DFT results

cubic Rb₂RuBr₆ in Fm3̄m, no. 225 by GGA-PBEsol → formation energy -1.12 eV/atom
Hf4AgZn in P4/mmm by GGA-PBEsol → formation energy -0.16 eV/atom
rhombohedral CsBrF₆ (caesium hexafluorobromate) in R3̄m, no. 166 by PBEsol+D3(BJ) → formation energy -1.70 eV/atom
tetragonal ordered In₀.₅Ga₀.₅Bi in I4̄2d, no. 122 by PBEsol+D3(BJ) (remark: doubtful: it includes the strain energy of another functional's geometry) → formation energy 0.15 eV/atom
orthorhombic Mn₃Sn₂Al in Cmmm, no. 65 by r²SCAN (remark: not the ground state) → formation energy 0.02 eV/atom
tetragonal Lu₃RhNi₂ in P4/mmm, no. 123 by SevenNet-l3i5 (machine-learned potential) → formation energy -0.66 eV/atom
hexagonal WTiGe₂ in P6̄m2, no. 187 by PET-OMAD-S (machine-learned potential) → formation energy -0.19 eV/atom
monoclinic Ag₅Sn in C2, no. 5 by vdW-DF3-opt2 (remark: doubtful: it includes the strain energy of another functional's geometry) → formation energy -0.01 eV/atom
hexagonal Zr₆CoIn₂ in P6̄2m, no. 189 by GGA-PBEsol → formation energy -0.30 eV/atom
Y2Ag in I4/mcm by optB88-vdW (remark: doubtful: it includes the strain energy of another functional's geometry) → formation energy -0.18 eV/atom
orthorhombic Mg₄Te₂SSe in Pmm2, no. 25 by r²SCAN → formation energy -1.28 eV/atom
monoclinic YSc₃Ge₄ in Cm, no. 8 by SevenNet-0 (machine-learned potential) → formation energy -0.86 eV/atom
orthorhombic AgLiTe in Pnma, no. 62 by GGA-PBEsol → formation energy -0.45 eV/atom
trigonal TiMoSe₃Te in P3m1, no. 156 by LDA (remark: doubtful: it includes the strain energy of another functional's geometry) → formation energy -0.73 eV/atom
monoclinic AgAsCO in P2₁/m, no. 11 by r2SCAN+D3(BJ) → formation energy -0.05 eV/atom
monoclinic TaB₂F₈ in C2/m, no. 12 by rev-vdW-DF2 → formation energy -2.28 eV/atom
hexagonal Sr₂PdAl₃ in P6̄m2, no. 187 by PET-OMat-S (machine-learned potential) → formation energy -0.39 eV/atom
monoclinic Ni₅In in C2/m, no. 12 by PET-OMat-S (machine-learned potential) → formation energy 0.00 eV/atom
In2AlSbAs2 in Cm by vdW-DF3-opt2 → formation energy -0.21 eV/atom
HgMg3SeTe3 in P3m1 by HSE → formation energy -0.92 eV/atom
hexagonal Ba₂Zn₂Sb₂O in P6₃/mmc, no. 194 by AM05 → formation energy -1.16 eV/atom
monoclinic Cd₂Hg₂SeS₂Te in Pm, no. 6 by PET-OMat-S (machine-learned potential) → formation energy -0.36 eV/atom
hexagonal Na₂Zn₂GeSn in P6̄m2, no. 187 by HSE → formation energy -0.06 eV/atom
tetragonal Hf₂AgCu in P4mm, no. 99 by MS-PBEl → formation energy -0.16 eV/atom